Task: estimate the r2SCAN result for LiPtH2 (space group R-3m).
Answer: calculated electronic band gap 0.00 eV

Q: What does r2SCAN+rVV10 give for MgSn$_2$Br$_4$Cl$_2$ (space group #12)?
A: The calculated electronic band gap is 2.57 eV.

Q: What does HSE06 give for Au2S (space group Pn-3m)?
A: The calculated electronic band gap is 2.89 eV.

Task: estimate the HSE06 result for SrPb(CO3)2 (space group R3m).
Answer: calculated electronic band gap 4.76 eV

Q: What does HSE06 give for Sr$_2$VO$_4$(OH) (space group #14)?
A: The calculated electronic band gap is 5.47 eV.

Q: What does DD-r2SCANH with spin-orbit coupling give for CaLa$_2$O$_3$Te (space group #12)?
A: The calculated electronic band gap is 3.47 eV.

Q: What does HSE06 give for Ba$_4$Bi$_2$O (space group #107)?
A: The calculated electronic band gap is 1.10 eV.

Task: estimate the r2SCAN+rVV10 result for In$_3$Te$_4$Cl (space group #8).
Answer: calculated electronic band gap 0.86 eV

Q: What does HSE06 give for KAsH2 (space group Imm2)?
A: The calculated electronic band gap is 2.49 eV.

Q: What does HSE06 give for GeSeS (space group Cc)?
A: The calculated electronic band gap is 3.14 eV.

Q: What does HSE06 give for K2TaNbO6 (space group R3m)?
A: The calculated electronic band gap is 3.74 eV.
When KTa0.5Nb0.5O3 (alloy) is measured, the band gap is 3.6 eV.

Q: What does r2SCAN give for KCaF$_3$ (space group #63)?
A: The calculated electronic band gap is 7.69 eV.
Experimentally, KCaF3 (Pnma) has a band gap of 10.86 eV.

Q: What does GW (G0W0 from r2SCAN) give for TlClO3 (space group R3m) (start: r²SCAN)?
A: The calculated electronic band gap is 7.01 eV.

Q: What does HSE06 give for Na$_2$Ca$_2$NCl$_3$ (space group #166)?
A: The calculated electronic band gap is 3.37 eV.

Task: estimate the r2SCAN result for YHgTlPb (space group #47).
Answer: calculated electronic band gap 0.00 eV

Task: estimate the r2SCAN result for KBiTi$_2$O$_6$ (space group #1).
Answer: calculated electronic band gap 2.90 eV
Experimentally, K0.5Bi0.5TiO3 (alloy, P4mm) has an optical gap of 3.01 eV (ceramic, direct, (αhν)^2 plot, UV-visible Tauc plot).